| Formula | Symmetry | System | Theory | Remark | Result |
|---|---|---|---|---|---|
| wolframite-type scandium orthotantalate | P2/c | Au at the Sc position, 1 in 4 | r²SCAN | - | net spin moment of the cell 2 μB; largest spin moment on one atom 0.940 μB |
| Mg2SiO4 | Fd-3m | Co substituting for Si, 1 in 8 | r²SCAN | - | net spin moment of the cell 5 μB; largest spin moment on one atom 3.132 μB |
| SnCsFBr2 | P-1 | neutral Br interstitial, 30-atom cell | GGA-PBEsol | doubtful: it relaxed to a cell whose proportions differ from the given one's by over 8% | net spin moment of the cell 1 μB; largest spin moment on one atom 0.157 μB |
| VCs2F6 | Fm-3m | Cr at the vanadium position, 1 in 4 | r²SCAN+rVV10 | - | net spin moment of the cell 5 μB |
| H2MnOCl2 | Pnma | P at the O position, 12.5% P | r²SCAN | - | net spin moment of the cell 39 μB |
| MoW3S6Te2 | P3m1 | neutral S monovacancy (site 4 of 6), 36-atom cell | r²SCAN+rVV10 | doubtful | net spin moment of the cell 0.160 μB; largest spin moment on one atom 0.036 μB |
| CrTiSr2O6 | Fm-3m | neutral interstitial Li, 40-atom cell | HISS | - | net spin moment of the cell 9 μB; largest spin moment on one atom 2.135 μB |
| NaLiTe | P-62m | Bi substituting for Te (next to 6 Li and 3 Na), 5.56% Bi | r²SCAN+D4 | - | net spin moment of the cell 1 μB; largest spin moment on one atom 0.331 μB |
| VCrCsCl6 | P312 | neutral Cl monovacancy, 27-atom cell | r²SCAN+rVV10 | - | net spin moment of the cell 19 μB; largest spin moment on one atom 3.508 μB |
| orthorhombic perovskite barium metatitanate | - | Mg at the Ti position, 1 in 8 | B3LYP | doubtful | net spin moment of the cell 2 μB |
| MnCa5Se6 | C2/m | neutral Se interstitial, 36-atom cell | GGA-PBEsol | - | net spin moment of the cell 15 μB; largest spin moment on one atom 4.440 μB |
| PbCoIrO6 | P312 | neutral O monovacancy, 27-atom cell | GGA-PBEsol | doubtful: the cells may be in different spin or electronic states, so their differences needn't come from the stated change | net spin moment of the cell 0.668 μB |
| HfY2O5 | C2/c | neutral Hf monovacancy, 32-atom cell | r²SCAN | doubtful: the cell, or its vacuum, may be too small for this result | net spin moment of the cell 2 μB; largest spin moment on one atom 0.702 μB |
| Pb8S3SeTe4 | R-3m | neutral Te monovacancy (site 2 of 2), 32-atom cell | DFT-LDA | - | net spin moment of the cell 0.000 μB; largest spin moment on one atom 0.000 μB |
| Sb3AsS6 | - | neutral As monovacancy in a sheet, 40-atom cell | HSE | doubtful | net spin moment of the cell 1 μB |
| alpha-tungstia | P4/ncc | Li at the W position, 1 in 8 | PBE0 | doubtful | net spin moment of the cell 3 μB |
| scheelite-type lutetium vanadate | - | Pb at the vanadium position, 1 in 4 | GGA-PBEsol | - | net spin moment of the cell 1 μB; largest spin moment on one atom 0.127 μB |
| AgNCO | P21/m | neutral antisite C on the N sublattice, 32-atom cell | r²SCAN+D3(BJ) | - | net spin moment of the cell 1 μB; largest spin moment on one atom 0.190 μB |
| CuSiO3 (copper(II) metasilicate) | Pmma | Li at the Si position, 25% Li | r²SCAN+D3(BJ)-ATM | not the ground state; doubtful: the moment doesn't fit the electron count, so bands are partly filled on this k-mesh | net spin moment of the cell 3.912 μB; largest spin moment on one atom 0.541 μB |
| RbBeCl3 | C2/m | neutral H interstitial, 30-atom cell | r²SCAN | - | net spin moment of the cell 1 μB; largest spin moment on one atom 0.734 μB |
| Nb2SrBa3O9 | P-3m1 | Rb at the Ba position (12-fold site), 1 in 9 | r²SCAN | - | net spin moment of the cell 1 μB; largest spin moment on one atom 0.144 μB |
| MoNa5NO4 | Cmcm | S at the N position, 1 in 4 | GGA-PBEsol | - | net spin moment of the cell 1 μB |
| Cs3H2Br | P-3m1 | neutral H monovacancy, 24-atom cell | optB88-vdW | - | net spin moment of the cell 1 μB; largest spin moment on one atom 0.135 μB |
| YLiCs2I6 | Fm-3m | neutral Li monovacancy, 40-atom cell | GGA-PBEsol | doubtful | net spin moment of the cell 0.432 μB; largest spin moment on one atom 0.032 μB |
| MoCoSi | F-43m | Ni substituting for Co, 1 in 8 | GGA-PBEsol | doubtful | net spin moment of the cell 0.000 μB |
| BiNiLaBaO6 | Cm | neutral O monovacancy (site 3 of 4), 30-atom cell | GGA-PBEsol | doubtful: the cells may be in different spin or electronic states, so their differences needn't come from the stated change | net spin moment of the cell 1.986 μB |
| MoWAs2Br2 | P3m1 | neutral As monovacancy (next to 3 W), 24-atom cell | DSH | - | net spin moment of the cell 1 μB; largest spin moment on one atom 0.351 μB |
| LaAsS | Pnma | P substituting for S, 1 in 8 | N12 | doubtful: the moment doesn't fit the electron count, so bands are partly filled on this k-mesh | net spin moment of the cell 0.654 μB; largest spin moment on one atom 0.133 μB |
| SnSb2Te4 | R-3m | Nb at the Sb position, 1 in 8 | LDA (VWN) | - | net spin moment of the cell 1.999 μB; largest spin moment on one atom 1.203 μB |
| Cs2MnCl4 | C2/m | neutral Mn interstitial, 28-atom cell | r²SCAN | - | net spin moment of the cell 3.002 μB; largest spin moment on one atom 4.458 μB |
| InAl3PAs3 | Pm | neutral As vacancy (site 1 of 6), 32-atom cell | rMS-RPBEl | doubtful | net spin moment of the cell 0.187 μB; largest spin moment on one atom 0.027 μB |
| LaSAt | R-3m | Cl substituting for S, 1 in 8 | r²SCAN+D3(BJ) | - | net spin moment of the cell 1 μB; largest spin moment on one atom 0.074 μB |